First-principles data

[ωB97M-V//ωB97X-D3(BJ)] gaseous Te(CF3)2, name: bis(trifluoromethyl)tellurium: positive-ion energy change on relaxing from the neutral's geometry = -0.26 eV, energy of the optimised anion relative to the vertically formed anion = -0.82 eV
[ωB97M-V//ωB97X-D3(BJ)] gaseous Zr(SiH3)Cl3, name: trichloro(silyl)zirconium: positive-ion energy change on relaxing from the neutral's geometry = -0.70 eV, energy of the optimised anion relative to the vertically formed anion = -0.44 eV
[ωB97M-V//ωB97X-D3(BJ)] gaseous MoF3, name: molybdenum trifluoride: positive-ion energy change on relaxing from the neutral's geometry = -0.45 eV
[ωB97M-V//ωB97X-D3(BJ)] gaseous MgCl, name: magnesium monochloride: positive-ion energy change on relaxing from the neutral's geometry = -0.07 eV, energy of the optimised anion relative to the vertically formed anion = -0.12 eV
[ωB97M-V//ωB97X-D3(BJ)] gaseous RhBr(CO)3, name: bromotricarbonylrhodium: positive-ion energy change on relaxing from the neutral's geometry = -0.30 eV, energy of the optimised anion relative to the vertically formed anion = -0.40 eV
[ωB97M-V//ωB97X-D3(BJ)] gaseous WO3, name: tungsten trioxide: positive-ion energy change on relaxing from the neutral's geometry = -0.37 eV, energy of the optimised anion relative to the vertically formed anion = -0.26 eV
[ωB97M-V//ωB97X-D3(BJ)] gaseous InFCl2, name: dichlorofluoroindium: positive-ion energy change on relaxing from the neutral's geometry = -0.84 eV, energy of the optimised anion relative to the vertically formed anion = -1.27 eV
[ωB97M-V//ωB97X-D3(BJ)] gaseous MgCp(NHMe), name: (cyclopentadienyl)(methylamido)magnesium: positive-ion energy change on relaxing from the neutral's geometry = -0.26 eV